First-principles data

HKP in P1, +3% strain along [100], no Poisson relaxation; HSE06; electron effective mass 0.49 m_e
Ca2MgNi4Al3 in P-4m2, +1.6% uniaxial strain along [001], other dimensions held; SCAN (remark: doubtful); D(E) averaged from about 0.2 eV below to about 0.2 eV above E_F 0.576 states/eV per atom
AgCrTe₂ in Cm; PBEsol+DMFT (remark: not the ground state); theoretical E_g 0.0 eV
nitrosyl bromide in Pnma; rVV10; density 3.054 g/cm3; mean distance to the closest neighbouring atom 1.631 Å; lattice parameter a 5.353 Å; cell length c 12.05 Å
CuSiTa in P6₃/mmc, lattice parameters set to HfCuSi values; SevenNet-0 (machine-learned potential); C44 33.05 GPa; Hill-averaged Poisson ratio 0.350; isotropic aggregate V_P 3.318 km/s; isotropic aggregate V_S 1.593 km/s; θ_D^el 213.9 K
BCo₆PbSn in P4/nmm; r2SCAN (remark: doubtful: it includes the strain energy of another functional's geometry); heat of formation 0.2 eV per atom
Na₂Se₄SnSr in I4̄2m; rMS-RPBEl; harmonic mean of the directional hole effective masses 1.151 m_e
Zr3Ta3In2 in I4mm; SOGGA; heat of formation -0.1 eV per atom
Al₆CoCu₂Ir in P3m1, +6.75% [0001]/[11̄00] shear strain; LDA; D(E) averaged from about 0.2 eV below to about 0.2 eV above E_F 0.261 states/eV per atom
FK₃Se in Pm3̄m, lattice parameters set to K₃TeF values; r2SCAN; electron effective mass 0.32 m_e
CoMn₂NiPt₂ in P4mm; r2SCAN (remark: not the ground state); density 12.56 g/cm3; mean distance to the closest neighbouring atom 2.589 Å; lattice parameter a 2.811 Å; cell length c 10.33 Å; average nearest-neighbor distance at the 12-coordinate Mn site 2.720 Å
CFN in I4mm, P = 2 GPa; r2SCAN+D3(BJ); strong-absorption edge at α = 10 × 10⁴ cm⁻¹ 7.695 eV; reflectivity R(λ = 589 nm) 5.220 %; n at 589 nm 1.592; extinction coefficient at 589 nm 0.000; n at 193 nm 1.908; extinction coefficient at 193 nm 0.000
Fe₂La₃O₇ in I4/mmm; r2SCAN+rVV10; net magnetic moment μ 0.7 Bohr magnetons per atom
AlPd₇ in I4/mmm, (001) in-plane biaxial strain of -0.8%; MACE-MPA-0 (machine-learned potential); average volume per atom 15 Å³ per atom
HfN₂W in P6̄; HSE06; theoretical E_g 0.0 eV
Ba3MgTa2O9 in P-3m1, at 3 GPa; MS2; electron effective mass 0.70 m_e